{"formula": "ZrC(100)/monolayer GaS contact", "xc": "r2SCAN+rVV10 with HSE06 band edges", "remark": "this method failed a lab check: a barrier's change between two contacts, against spectra", "electron barrier [eV]": 0.439, "hole barrier [eV]": 2.835}
{"formula": "Zn0.6Al0.4O1.2/Si3Ge stack", "xc": "r2SCAN with hybrid band edges", "remark": "a learned potential made the glass; this method failed its lab check", "electron barrier [eV]": -0.019, "hole barrier [eV]": 3.842}
{"formula": "Pm-3m TmTl(111) on Fm-3m BaS(100)", "xc": "r2SCAN+rVV10 with HSE06 band edges", "remark": "this method failed a lab check: a barrier's change between two metals on one substrate; 4f levels left out", "electron barrier [eV]": 0.17, "hole barrier [eV]": 2.90}
{"formula": "Ga2AsP(001) contacted by YS", "xc": "r2SCAN with HSE06 band edges", "remark": "this method failed its lab check", "electron barrier [eV]": 1.52, "hole barrier [eV]": 0.29}
{"formula": "AlGaN2(0001) contacted by LaPd3", "xc": "r2SCAN with HSE06 band edges", "remark": "this method failed its lab check", "electron barrier [eV]": 1.28, "hole barrier [eV]": 2.90}
{"formula": "6H-SiC(0001) contacted by LaSe", "xc": "r2SCAN with HSE06 band edges", "remark": "this method failed its lab check", "electron barrier [eV]": 1.64, "hole barrier [eV]": 1.27}
{"formula": "film of Ca(001) on C(111) (diamond type)", "xc": "r2SCAN+rVV10 with HSE06 band edges", "electron barrier [eV]": 3.54}
{"formula": "Mg4Nb2O9(0001) covered by YbIn(111)", "xc": "r2SCAN+rVV10 with HSE06 band edges", "remark": "this method failed a lab check: a barrier's change between two metals on one substrate", "electron barrier [eV]": 0.31, "hole barrier [eV]": 4.94}
{"formula": "Sb2S3(100) covered by Nb(110)", "xc": "r2SCAN+rVV10 with HSE06 band edges", "remark": "this method failed a lab check: a barrier's change between two metals on one substrate", "electron barrier [eV]": 0.95, "hole barrier [eV]": 0.83}
{"formula": "Si(001) contacted by YAg", "xc": "r2SCAN with HSE06 band edges", "remark": "this method failed its lab check", "electron barrier [eV]": 0.08, "hole barrier [eV]": 1.04}
{"formula": "Hf0.8Zr0.2O2/GaN stack", "xc": "r2SCAN with hybrid band edges", "remark": "a learned potential made the glass; this method failed a lab check: barrier for electrons", "electron barrier [eV]": 1.773}
{"formula": "GaAs(001) contacted by Gd", "xc": "r2SCAN with HSE06 band edges", "remark": "this method failed a lab check: a barrier's change between two contacts on one III–V crystal; this method failed a lab check: a barrier's change between two nitrides or other such compounds on Si or Ge; 4f levels left out", "electron barrier [eV]": 0.18, "hole barrier [eV]": 1.04, "experimental value": "Gd on GaAs: Schottky barrier for electrons 0.75 eV (film, 1e+16 carriers per cm³, MOCVD-grown GaAs, metal deposited in UHV, I-V)"}
{"formula": "Fdd2 Y3Ge5(011) on Fm-3m CrN(100)", "xc": "r2SCAN+rVV10 with HSE06 band edges", "remark": "this method failed a lab check: a barrier's change between two metals on one substrate", "electron barrier [eV]": 0.38, "hole barrier [eV]": 1.24}
{"formula": "BaAu2O4(110) covered by TaN(10-10) [P-62m]", "xc": "r2SCAN+rVV10 with HSE06 band edges", "remark": "this method failed a lab check: a barrier's change between two metals on one substrate", "electron barrier [eV]": 1.17, "hole barrier [eV]": 1.83}
{"formula": "HfN on CdS(0001)", "xc": "r2SCAN with HSE06 band edges", "remark": "this method failed a lab check: a barrier's change between two contacts on one III–V crystal; this method failed a lab check: a barrier's change between two nitrides or other such compounds on Si or Ge", "electron barrier [eV]": 0.11, "hole barrier [eV]": 2.05}
{"formula": "AlGaAs2(110) contacted by HfN", "xc": "r2SCAN with HSE06 band edges", "remark": "this method failed a lab check: a barrier's change between two contacts on one III–V crystal; this method failed a lab check: a barrier's change between two nitrides or other such compounds on Si or Ge", "electron barrier [eV]": 0.88, "hole barrier [eV]": 0.86}
{"formula": "Re(0001)/monolayer ZrSe2 contact", "xc": "r2SCAN+rVV10 with HSE06 band edges", "remark": "this method failed a lab check: a barrier's change between two contacts, against spectra", "electron barrier [eV]": 0.294, "hole barrier [eV]": 0.748}